r2SCAN gives an O atom (bonded to 1 In and 2 Ga; 3.01 Å from the defect) at interstitial H (charge -1; as a hydroxyl; nearest metals Ga at 2.1 Å, Ga at 2.3 Å, In at 2.4 Å, Zn at 2.7 Å and Zn at 3.2 Å) in amorphous In-Ga-Zn oxide (In:Ga:Zn = 2:3:1) (remark: such values missed their lab check; a learned potential made the glass; the structure isn't a minimum in HSE06; metals trap two of the electrons, and in HSE06 such forms are almost never as stable as charge +1) a nuclear quadrupole coupling constant C_Q of ¹⁷O of 5.93 MHz and an EFG asymmetry parameter η of 0.23. HSE06 + one-dimensional multiphonon theory predicts that N_B in c-BN (μ_tot(q = 0) = 0 μB, μ_tot(q = -1) = 1 μB) (remark: a lower electronic state was found; such values missed their lab check badly, and real capture can be far faster) has a direct multiphonon electron capture cross-section at room temperature, charge state 0 of 1.6e-18 cm², a direct multiphonon electron capture cross-section at 150 K, charge state 0 of 9.5e-19 cm², a direct multiphonon electron capture cross-section at 450 K, charge state 0 of 5.3e-18 cm², a direct multiphonon electron capture coefficient at room temperature for the defect in charge state 0 of 2.9e-11 cm³/s and an activation energy of the electron capture cross-section near 300 K, charge state 0 of 0.06 eV. HSE06 on r²SCAN geometries predicts that an O atom (bonded to 4 Zn; to 1 In and 3 Zn without the defect; 3.13 Å from the defect) at an O vacancy (charge +2; the missing O was bonded to 2 In and 2 Zn; nearest metals In at 2.4 Å, Zn at 2.5 Å, Zn at 2.7 Å, In at 2.8 Å and Zn at 2.9 Å) in a-In-Zn-O (cation ratio In:Zn = 1:2) (remark: such values missed their lab check; a learned potential made the glass; includes a lasting rearrangement of the glass) has a nuclear quadrupole coupling constant C_Q of ¹⁷O of 5.31 MHz. HSE06 on r²SCAN geometries predicts that the O atom (of those within 4 Å) whose 1s level changes most at an O vacancy (charge +2) in amorphous In-Ga oxide (In:Ga = 3:1) (remark: such values missed their lab check; a learned potential made the glass; some sites aren't minima in HSE06; some sites include a lasting rearrangement of the glass) has a mean abs(C_Q) of ¹⁷O over 6 sites coordinated by 3 In of 5.08 MHz, an absolute value of C_Q(¹⁷O), averaged over the 6 sites with 3 In + 1 Ga coordination of 2.68 MHz and a mean abs(C_Q) of ¹⁷O over 8 sites coordinated by 4 In of 2.85 MHz. ωB97M-V//ωB97X-D3(BJ) predicts that the gas-phase dissociative electron attachment e⁻ + Co(CO)2(NO)(PMe3) → Co(CO)2(PMe3) + NO⁻ (remark: not checked against measurements; spin-contaminated) has a reaction threshold energy from thermochemistry at 0 K of 1.70 eV. HISS predicts that B on Al's site next to a vacancy of N in wurtzite AlN (P63mc) (net spin 0 μB at charge +1 and 1 μB at charge 0) has a generalised configuration coordinate offset ΔQ between the +1 and 0 charge states of 1.09 amu^½ Å and a peak atomic displacement for the +1/0 charge-state pair of 0.21 Å. PBEsol on HSE06 geometries gives Al on Ga's site next to B on Ga's site in wurtzite GaN (P63mc) (charge +1, spin 1/2, about Cs symmetry, nucleus: Ga with 4 N at 1.93 to 2.05 Å, 5.21 Å from the atom with the most spin) a ⁶⁹Ga nuclear quadrupole coupling eQV_zz/h of 23.1 MHz and a spin-up minus spin-down electron count in the atom's Voronoi cell of 0.001 electrons. HSE06 predicts that the vanadium interstitial in Ge (at the measured lattice, charge +2, spin 3/2, about Td symmetry, nucleus: Ge with 4 Ge at 2.44 Å, 5.02 Å from the atom with the most spin, mean of 4 alike) has a spin-up minus spin-down electron count in the atom's Voronoi cell of 0.012 electrons, a s-projected spin magnetization within the atom's PAW sphere of 0.003 electrons and a PAW-sphere p spin population of the atom of 0.005 electrons. RPBE predicts that Zr diffusion along the coincidence interface of Cu(001) with TiN(001) (matched at 13:9 surface cells, rotated by 33.7°, TiN strained by 1.5% and 1.5%) (remark: the same calculation in r2SCAN missed its lab check; an idealized interface) has an energy of Zr in the substitutional position above its ground-state configuration there of 0.09 eV, an energy of the Zr–vacancy complex on Cu sites above the most stable Zr configuration there of 0.00 eV and a relative energy of the Zr interstitial or interstitialcy, referenced to the most stable Zr state there of 0.16 eV. r2SCAN gives Cl_i migration in cubic HfC (Fm-3m) (kick-out configuration with Cl in place of C at the energy minimum, taken at the highest saddle for 3D migration, with 4 C and 3 Hf around Cl) an energy ħω of the lower of the two Cl modes transverse to the diffusion path (frozen lattice) of 57 meV and an energy ħω of the higher of the two Cl modes transverse to the diffusion path (frozen lattice) of 57 meV. r2SCAN predicts that vacancy-compensated La-doped Pca2₁ Hf0.75Zr0.25O2, La on 6.25% of cation sites and vacancies on 1.56% of O sites (unstressed, a single quasi-random Hf23Zr7La2O63 supercell, uniform P reversal in which polar and spacer layers trade places) (remark: the same calculation in r2SCAN+rVV10 missed its lab check; real films switch at far lower fields) has an intrinsic coercive field for forward switching, from the steepest slope of the energy path of 11.8 MV/cm and a theoretical intrinsic coercivity from the steepest slope of the polarization-reversal path, backward of 6.1 MV/cm. DD-PBE0 on HSE06 geometries predicts that Ga_Hf-Si_Hf in ordered Hf0.5Zr0.5O2 (Pc) (polar orthorhombic phase, Hf and Zr in alternate (001) planes, charge 0, spin 1/2, about C1 symmetry, nucleus: Zr with 7 O at 2.04 to 2.33 Å, 3.45 Å from the atom with the most spin) (remark: a lower, rearranged state exists; the isotropic part is numerically unsure by about 3 MHz; the isotropic part lacks core polarization) has an isotropic component of the ⁹¹Zr hyperfine tensor of 4.14 MHz. optB88-vdW//rev-vdW-DF2 gives the elementary step Ru(CH3CH(CH2)CH3)F4* → Ru(CH3C(CH2)CH3)F4* + H* on the mixed Al/Ru termination of RuAl(110) (remark: this method puts whole depositions too far uphill) a ΔE of reaction with adsorbates at infinite separation of -0.44 eV. r²SCAN+rVV10 gives the reaction N2H4 → NH2* + NH2* (dissociative adsorption) on adsorbate-free Nb(110) (cell cross-section 1.23 nm² parallel to the surface) a q_Bader of the reacting Nb atom at the TS of 0.12 e. HSE06 ΔSCF on r²SCAN+rVV10 geometries predicts that an N atom (in C6H16HfN2O; bonded to 2 C and Hf; N-C 1.44 to 1.45 Å, N-Hf 2.16 Å) of the adsorbed product of the step O-Hf(NEtMe)3* + O → O-HfO(NEtMe)2* + NEtMe (earlier: Hf(NEtMe)4 binds at O-H and loses NEtMe as HNEtMe) on SiO2(101) (α-cristobalite, single SiOH: 4.9 nm⁻²) (adsorbed at a surface density of 0.61 × 10¹⁴ per cm²) (remark: not checked against measurements; the product may have lower forms; less sure, as electrons probably drifted into a level that the hole pulls down; about the mean of a spin-split line) has a XPS chemical shift of N 1s referenced to N bonded to 2 C and one Hf in TEMAHf vapor of 0.87 eV. rev-vdW-DF2//r²SCAN+rVV10 predicts that Ru(EtCp)2 adsorbed on bare In0.5Ga0.5As(110) (0.51 intact molecules per nm²) (remark: the same calculation in r2SCAN+rVV10 missed its lab check; the alloy is an ordered stand-in) has an adsorption energy (negative if bound) of -0.83 eV. rev-vdW-DF2 gives the band of the Si-N stretch of NH bonded to Mo and Si (mixed with the Mo-N stretch of NH bonded to Mo and Si; the higher in wavenumber of 2 such; one mode per cell) at the reacting site after the step N-H* + MoO2Cl2 → N-MoO2Cl* + HCl on Si(100)-(2×1), with one NH2 and one H on each dimer, and every NH2 on the same side of the row (1.2 nm² cell) (remark: not checked against measurements; the product may have lower forms) an IIR per cell (E ⊥ surface) of 19 km/mol. rev-vdW-DF2 gives Ir(Me-amd)(CO)2 adsorbed on Ir(111) precovered with 6.2 CN per nm² (1.61 nm² cell, Me-amd: N,N'-dimethylacetamidinate) (remark: the layer rearranges into a higher form than its reference, and a lower one may exist; the search may have missed a lower arrangement of the layer) a total net Bader charge summed over the adsorbate atoms of 1.40 e, an adsorption-induced work function shift Δφ of -1.62 eV and a highest adsorbate normal-mode frequency (harmonic approximation) of 3059 cm⁻¹. binary-encounter-Bethe (BEB) theory on G0W0 levels//ωB97X-D3(BJ) gives gaseous S2Cl2 (name: disulfur dichloride) (remark: this method missed its lab check) a maximum of the total ionization cross section σ_ion(E) for electron collisions of 14.1 Å². binary-encounter-Bethe (BEB) theory on G0W0 levels//ωB97X-D3(BJ) predicts that gaseous WF6(thf) (name: hexafluoro(tetrahydrofuran)tungsten) (remark: not checked against measurements) has a maximum of the total ionization cross section σ_ion(E) for electron collisions of 22.9 Å² and an E(σ_max) for electron-impact ionization of 98 eV. rev-vdW-DF2 predicts that an ordered monolayer of the sulfonic acid C4H10O3S (R-SO3H → RSO3* + ½ H2, R = butyl) on (111) face of bare aluminum (4.15 molecules/nm², 2 per cell) (remark: not checked against measurements) has a work function Φ of the uncoated substrate of 4.23 eV. r2SCAN gives S_O in α-Al2O3 (R-3c) (charge 0, C2 symmetry, atom: the defect's S, with 4 Al as neighbours) an Einstein wavenumber ν̃_E in the stiffest direction with the remaining atoms held fixed of 590 cm⁻¹, an Einstein wavenumber along the intermediate principal axis (all other atoms fixed) of 505 cm⁻¹ and a lowest principal Einstein frequency of the atom with the rest of the lattice held fixed of 335 cm⁻¹. r2SCAN gives interstitial Ti in Ga3AlP4 (P-43m) (an ordered alloy) (remark: a lower state may be missing; the spin is unsure) an unpaired electron count at charge +4 of 0.0, an unpaired electron count at charge +3 of 1, an unpaired electron count at charge +2 of 2, an unpaired electron count at charge +1 of 3, an unpaired electron count at charge 0 of 2 and an unpaired electron count at charge -1 of 1. rev-vdW-DF2 gives gaseous Fe2(C4H14NSi2)4 in the saturated vapor over solid Fe2(C4H14NSi2)4 (C4H14NSi2 has SMILES C[SiH](C)[N-][SiH](C)C) (molecular crystal, sp. gr. P-1, Z(primitive) = 1) (remark: this method missed its lab check on differences between like compounds; melting and decomposition are ignored; this method overstates metal-organics' vapor pressures, on average over tenfold; the crystal's bond lengths may be wrong, to judge by measurements; this functional's sublimation energies depend on the pseudopotentials) a vapor mole fraction yi at P_sat = 1 Torr of 0.66. RPBE//r²SCAN+rVV10 predicts that the ligand transfer Cl* + CH3COOH → CH3COO* + HCl, which hands CH3COO to a top Ni atom (originally bonded to 5 Cl) on NiCl2(10-14) slab (simulation cell with a 1.44 nm² cross-section parallel to the surface) (remark: r2SCAN+rVV10 missed its lab check on barriers) has an Ea from the adsorbed state of 1.36 eV, a ΔETS (relative to the separated reactants) of 1.02 eV, a reverse activation barrier relative to the adsorbed products of 0.02 eV and an effective barrier including desorption, defined as the largest rise from any state to a later state of 1.36 eV. HSE06 gives Cl_O-Nb_Zr in monoclinic ZrO2 (P21/c) (charge 0, spin 1, on the O site with 3 Zr at a mean 2.09 Å, about C1 symmetry, nucleus: Zr with 6 O at 2.04 to 2.26 Å and 1 Cl at 2.62 Å, 3.6 Å from the atom with the most spin) (remark: not checked against measurements) a quadrupolar coupling constant of ⁹¹Zr of -38.1 MHz and an EFG asymmetry parameter η of 0.84. r²SCAN ΔSCF predicts that an O atom (bonded to 1 Si at 1.62 Å, 1 Al at 1.82 Å and 1 Ti at 2.23 Å; bonded to the added Al; 2.2 Å into the amorphous SiO2 from the electrode's outer plane) at Al on N's site (2.0 Å into the amorphous SiO2 from the electrode's outer plane) in a stack of amorphous SiO2 between TiN(001) electrodes with 1.7 more O per nm² (remark: atoms' shifts narrowly missed their lab check; one small model of the interface; atoms move off their sites) has a change in the same atom's O 1s binding energy on introducing the defect of 1.13 eV. LAK on r²SCAN geometries predicts that Ta_Ti-doped cubic SrTiO3 (Pm-3m) at 6.25% Ti-site occupancy (1.0×10^21 cm^-3) (periodic charge-neutral doping, pristine r2SCAN lattice constants, SOC not included) (remark: the same calculation in HSE06 missed its lab check; forms that distort the whole host were lower) has a calculated change in Eg on adding as many electrons to the undoped host in jellium of 0.090 eV, an optical mass of the pristine host at the same free-electron density with compensating jellium of 0.772 m_0 and an unscreened plasma energy ħω_p of the undoped host at the same electron density in jellium of 1.37 eV. PBE0-D3(BJ)//ωB97X-D3(BJ) gives the gas-phase ligand exchange WH3(O)F + AlH3 → WH4(O) + AlH2F (remark: not checked against measurements) a ΔrH(298 K) of 12.1 kJ/mol. LC-ωPBE-D3(BJ)/SMD//B3LYP-D4 predicts that OH⁻ attack on a SiF3-OSi(OH)3 cluster representing SiO2 with Si–O bond rupture in aqueous medium (2 additional explicit water molecules, 1 M etchant, associative mechanism) (remark: this method missed its lab check) has a G_rel of the reactant complex (RC) at 25 °C, with the infinitely separated reactants set to zero of -29.8 kJ/mol, a ΔG‡(TS1) vs. separated reactants (Si–O formation + H transfer, 25 °C) of -16.5 kJ/mol, a Gibbs free energy of the first intermediate (adduct) relative to the separated reactants at 25 °C of -96.3 kJ/mol, a ΔG(IM2) relative to isolated reactants (adduct, T = 25 °C) of -59.8 kJ/mol, a relative Gibbs energy of transition state 3 (Si-O cleavage and 2 H transfers, separated reactants = 0, 25 °C) of -26.7 kJ/mol and a ΔG of the product complex vs. separated reactants (25 °C) of -89.9 kJ/mol. RPBE//rev-vdW-DF2 predicts that an adlayer of atomic Cl on Al/Cu-terminated η2-CuAl(001) (axes b < c < a) (1.23 nm² cell) (remark: not checked against measurements; the surface itself rearranges) has a mean formation energy per adsorbate at 8.1 per nm², against Cl2(g) of -1.88 eV and a mean formation energy per adsorbate at 9.7 per nm², against Cl2(g) of -1.69 eV. LAK on r²SCAN geometries predicts that an O atom (bonded to 3 Ga; 3.72 Å from the defect) at interstitial H (charge +1; as a hydroxyl; nearest metals Zn at 2.4 Å, Ga at 2.4 Å, Zn at 2.4 Å, Ga at 2.6 Å and Zn at 3.0 Å) in a-Ga-Zn-O (cation ratio Ga:Zn = 1:1) (remark: such values missed their lab check; a learned potential made the glass) has a nuclear quadrupole coupling constant C_Q of ¹⁷O of 5.02 MHz.